{"compound": "pristine RuO2(110)", "system": "ordered monolayer of the amine C18H39N (R-NH2 → RNH2*, R = octadecyl), molecular coverage 3.4 nm⁻², 2 per periodic cell", "method": "BEEF-vdW on rev-vdW-DF2 geometries", "remark": "this kind of calculation missed its lab check; r2SCAN+rVV10's magnetism here may be an artefact; such changes were mostly too negative; without spin, though the layer may be magnetic", "ΔWF upon coating [eV]": -1.87}
{"compound": "clean Pt(111)", "system": "ordered monolayer of the alcohol C10H5F17O (R-OH → RO* + ½ H2, R = 1H,1H,2H,2H-perfluorodecyl), molecular coverage 3.75 nm⁻², 1 per periodic cell", "method": "r²SCAN+rVV10 on rev-vdW-DF2 geometries", "remark": "this kind of calculation missed its lab check; such changes were mostly too negative", "ΔWF upon coating [eV]": 0.36}